Computed values

| crystal | system | functional | remark | result |
|---|---|---|---|---|
| non-crystalline In–Ga–Zn oxide with [In]:[Ga]:[Zn] = 3:2:1 | O atom (neighbours Ga at 2.02 Å (which has 5 O), In at 2.09 Å (5 O), In at 2.12 Å (4 O), In at 2.35 Å (6 O)), defect-free, melt-quenched sample 5, broadened by 1 eV, energy scale aligned to the experimental peak of ZnO | r2SCAN with half a core hole | not checked against measurements; a learned potential made the glass | cross section at the 1st of 4 maxima in the O K-edge NEXAFS spectrum 0.72 Mb; peak absorption cross section at the oxygen K edge (2nd peak out of 4) 1.13 Mb; O K-edge absorption cross section at the 3rd of 4 peaks 0.95 Mb; O K-edge XAS peak cross-section (peak 4 of 4) 0.98 Mb |
| non-crystalline InGaZnO4 | O atom (of a hydroxyl; neighbours In at 2.10 Å (which has 6 O), In at 2.14 Å (5 O); H at 0.995 Å; 1.0 Å from the defect) at interstitial H (charge +1; as a hydroxyl; nearest metals Zn at 2.6 Å, In at 2.6 Å, Ga at 2.6 Å, In at 2.7 Å and Zn at 2.8 Å), broadened by 1 eV, energy scale aligned to the experimental peak of ZnO | LAK with a full core hole on r2SCAN geometries | not checked against measurements; a learned potential made the glass; includes a lasting rearrangement of the glass | cross section at the 1st of 3 maxima in the O K-edge NEXAFS spectrum 0.75 Mb; peak absorption cross section at the oxygen K edge (2nd peak out of 3) 1.39 Mb; O K-edge absorption cross section at the 3rd of 3 peaks 0.41 Mb |
| amorphous InZnO_x (In/Zn = 1/2) | O atom (of a hydroxyl; neighbours Zn at 1.88 Å (which has 4 O), In at 2.13 Å (5 O); H at 1.016 Å; 1.02 Å from the defect) at interstitial H (charge +1; as a hydroxyl; nearest metals Zn at 2.3 Å, In at 2.7 Å, Zn at 2.8 Å, In at 2.9 Å and Zn at 3.0 Å), broadened by 1 eV, energy scale aligned to the experimental peak of ZnO | r2SCAN with half a core hole | not checked against measurements; a learned potential made the glass; includes a lasting rearrangement of the glass | cross section at the 1st of 3 maxima in the O K-edge NEXAFS spectrum 0.79 Mb; peak absorption cross section at the oxygen K edge (2nd peak out of 3) 1.15 Mb; O K-edge absorption cross section at the 3rd of 3 peaks 0.71 Mb |
| non-crystalline In–Ga–Zn oxide with [In]:[Ga]:[Zn] = 1:2:1 | O atom (neighbours Ga at 1.78 Å (which has 4 O), Ga at 1.80 Å (4 O); 3.77 Å from the defect) at an O vacancy (charge 0; the missing O was bonded to 1 In and 2 Ga; nearest metals Ga at 1.4 Å, Ga at 1.5 Å, In at 3.3 Å, In at 3.4 Å and Ga at 3.5 Å), broadened by 1 eV, energy scale aligned to the experimental peak of ZnO | r2SCAN with half a core hole | not checked against measurements; a learned potential made the glass; includes a lasting rearrangement of the glass | cross section at the 1st of 4 maxima in the O K-edge NEXAFS spectrum 1.02 Mb; peak absorption cross section at the oxygen K edge (2nd peak out of 4) 1.10 Mb; O K-edge absorption cross section at the 3rd of 4 peaks 0.51 Mb; O K-edge XAS peak cross-section (peak 4 of 4) 0.51 Mb |
| amorphous In-Ga-Zn oxide (In:Ga:Zn = 1:3:2) | O atom (neighbours Ga at 1.82 Å (which has 4 O), Ga at 1.83 Å (4 O), Zn at 1.97 Å (4 O)), defect-free, quenched sample 5, 1 eV broadening, energy scale calibrated to ZnO's measured peak | LAK with a full core hole on r2SCAN geometries | not checked against measurements; a learned potential made the glass | cross section at the 1st of 2 maxima in the O K-edge NEXAFS spectrum 1.31 Mb; peak absorption cross section at the oxygen K edge (2nd peak out of 2) 0.45 Mb |
| non-crystalline In–Ga–Zn oxide with [In]:[Ga]:[Zn] = 2:1:2 | O atom (neighbours Zn at 1.97 Å (which has 4 O), In at 2.05 Å (4 O), In at 2.17 Å (6 O), Zn at 2.44 Å (5 O); 2.22 Å from the defect) at an O vacancy (charge +2; the missing O was bonded to 2 In, 1 Ga and 1 Zn; nearest metals Zn at 2.0 Å, Ga at 2.5 Å, In at 2.6 Å, In at 2.7 Å and Ga at 2.8 Å), broadened by 1 eV, energy scale aligned to the experimental peak of ZnO | r2SCAN with half a core hole | not checked against measurements; a learned potential made the glass | σ_abs at the only O K-edge peak 1.02 Mb |
| amorphous GaZnO_x (Ga/Zn = 2/1) | O atom (neighbours Zn at 1.88 Å (which has 4 O), Zn at 1.91 Å (4 O), Zn at 1.95 Å (5 O); 2.32 Å from the defect) at an O vacancy (charge 0; the missing O was bonded to 2 Ga and 2 Zn; nearest metals Ga at 1.4 Å, Ga at 1.6 Å, Zn at 2.1 Å, Zn at 2.6 Å and Ga at 3.4 Å), broadened by 1 eV, energy scale aligned to the experimental peak of ZnO | r2SCAN with a full core hole | not checked against measurements; a learned potential made the glass | cross section at the 1st of 4 maxima in the O K-edge NEXAFS spectrum 1.01 Mb; peak absorption cross section at the oxygen K edge (2nd peak out of 4) 0.54 Mb; O K-edge absorption cross section at the 3rd of 4 peaks 0.54 Mb; O K-edge XAS peak cross-section (peak 4 of 4) 0.50 Mb |
| amorphous In-Ga-Zn oxide (In:Ga:Zn = 2:1:3) | O atom (neighbours Zn at 1.97 Å (which has 4 O), In at 2.10 Å (5 O), In at 2.13 Å (6 O), Zn at 2.19 Å (5 O)), defect-free, quenched sample 6, 1 eV broadening, energy scale calibrated to ZnO's measured peak | r2SCAN with a full core hole | not checked against measurements; a learned potential made the glass | cross section at the 1st of 2 maxima in the O K-edge NEXAFS spectrum 1.15 Mb; peak absorption cross section at the oxygen K edge (2nd peak out of 2) 0.39 Mb |
| non-crystalline In–Ga–Zn oxide with [In]:[Ga]:[Zn] = 2:3:1 | O atom (neighbours Zn at 1.97 Å (which has 5 O), Ga at 1.98 Å (5 O), In at 2.24 Å (5 O), In at 2.41 Å (5 O)), defect-free, melt-quenched sample 4, broadened by 1 eV, energy scale aligned to the experimental peak of ZnO | r2SCAN with a full core hole | not checked against measurements; a learned potential made the glass | cross section at the 1st of 4 maxima in the O K-edge NEXAFS spectrum 1.08 Mb; peak absorption cross section at the oxygen K edge (2nd peak out of 4) 0.82 Mb; O K-edge absorption cross section at the 3rd of 4 peaks 0.68 Mb; O K-edge XAS peak cross-section (peak 4 of 4) 0.43 Mb |
| amorphous GaZnO_x (Ga/Zn = 1/2) | O atom (neighbours Ga at 1.93 Å (which has 4 O), Zn at 1.95 Å (4 O), Zn at 2.00 Å (4 O), Zn at 2.11 Å (5 O); 1.43 Å from the defect) at an O vacancy (charge +2; the missing O was bonded to 1 Ga and 3 Zn; nearest metals Ga at 1.8 Å, Zn at 2.2 Å, Zn at 2.3 Å, Zn at 2.3 Å and Zn at 3.1 Å), broadened by 1 eV, energy scale aligned to the experimental peak of ZnO | r2SCAN with a full core hole | not checked against measurements; a learned potential made the glass | cross section at the 1st of 4 maxima in the O K-edge NEXAFS spectrum 1.11 Mb; peak absorption cross section at the oxygen K edge (2nd peak out of 4) 1.04 Mb; O K-edge absorption cross section at the 3rd of 4 peaks 0.90 Mb; O K-edge XAS peak cross-section (peak 4 of 4) 0.47 Mb |
| amorphous In-Ga oxide (In:Ga = 1:5) | O atom (neighbours Ga at 1.95 Å (which has 5 O), In at 2.08 Å (5 O), In at 2.09 Å (6 O), Ga at 2.27 Å (5 O)), defect-free, quenched sample 1, 1 eV broadening, energy scale calibrated to ZnO's measured peak | LAK with a full core hole on r2SCAN geometries | not checked against measurements; a learned potential made the glass | cross section at the 1st of 3 maxima in the O K-edge NEXAFS spectrum 1.02 Mb; peak absorption cross section at the oxygen K edge (2nd peak out of 3) 0.82 Mb; O K-edge absorption cross section at the 3rd of 3 peaks 0.62 Mb |
| amorphous GaZnO_x (Ga/Zn = 1/1) | O atom (neighbours Ga at 1.85 Å (which has 4 O), Ga at 1.92 Å (4 O), Ga at 2.01 Å (5 O), Zn at 2.22 Å (4 O); 2.58 Å from the defect) at an O vacancy (charge +2; the missing O was bonded to 1 Ga and 3 Zn; nearest metals Ga at 2.1 Å, Zn at 2.2 Å, Zn at 2.2 Å, Zn at 2.2 Å and Ga at 3.0 Å), broadened by 1 eV, energy scale aligned to the experimental peak of ZnO | r2SCAN with half a core hole | not checked against measurements; a learned potential made the glass; includes a lasting rearrangement of the glass | cross section at the 1st of 2 maxima in the O K-edge NEXAFS spectrum 1.35 Mb; peak absorption cross section at the oxygen K edge (2nd peak out of 2) 1.29 Mb |
| non-crystalline In–Ga–Zn oxide with [In]:[Ga]:[Zn] = 10:1:1 | O atom (neighbours In at 2.11 Å (which has 4 O), In at 2.16 Å (5 O), In at 2.30 Å (5 O), In at 2.42 Å (6 O)), defect-free, melt-quenched sample 6, broadened by 1 eV, energy scale aligned to the experimental peak of ZnO | r2SCAN with a full core hole | not checked against measurements; a learned potential made the glass | cross section at the 1st of 2 maxima in the O K-edge NEXAFS spectrum 1.02 Mb; peak absorption cross section at the oxygen K edge (2nd peak out of 2) 0.81 Mb |
| amorphous InGaO_x (In/Ga = 3/1) | O atom (of a hydroxyl; neighbours In at 2.19 Å (which has 5 O), In at 2.21 Å (6 O); H at 0.972 Å; 0.97 Å from the defect) at interstitial H (charge +1; as a hydroxyl; nearest metals In at 2.4 Å, In at 2.6 Å, Ga at 2.8 Å, In at 2.8 Å and In at 3.0 Å), broadened by 1 eV, energy scale aligned to the experimental peak of ZnO | r2SCAN with a full core hole | not checked against measurements; a learned potential made the glass; includes a lasting rearrangement of the glass | cross section at the 1st of 2 maxima in the O K-edge NEXAFS spectrum 1.39 Mb; peak absorption cross section at the oxygen K edge (2nd peak out of 2) 1.03 Mb |
| amorphous In-Zn oxide (In:Zn = 1:3) | O atom (neighbours Zn at 1.92 Å (which has 4 O), Zn at 1.95 Å (4 O), Zn at 2.02 Å (4 O), In at 2.15 Å (6 O)), defect-free, quenched sample 6, 1 eV broadening, energy scale calibrated to ZnO's measured peak | r2SCAN with a full core hole | not checked against measurements; a learned potential made the glass | cross section at the 1st of 3 maxima in the O K-edge NEXAFS spectrum 0.91 Mb; peak absorption cross section at the oxygen K edge (2nd peak out of 3) 0.86 Mb; O K-edge absorption cross section at the 3rd of 3 peaks 0.45 Mb |
| amorphous In-Ga oxide (In:Ga = 1:2) | O atom (neighbours Ga at 1.84 Å (which has 4 O), Ga at 1.90 Å (4 O), In at 2.11 Å (5 O); 2.45 Å from the defect) at an O vacancy (charge +2; the missing O was bonded to 2 In and 2 Ga; nearest metals Ga at 2.3 Å, In at 2.4 Å, Ga at 2.4 Å, In at 2.4 Å and Ga at 3.3 Å), 1 eV broadening, energy scale calibrated to ZnO's measured peak | r2SCAN with half a core hole | not checked against measurements; a learned potential made the glass | cross section at the 1st of 3 maxima in the O K-edge NEXAFS spectrum 0.70 Mb; peak absorption cross section at the oxygen K edge (2nd peak out of 3) 0.96 Mb; O K-edge absorption cross section at the 3rd of 3 peaks 1.04 Mb |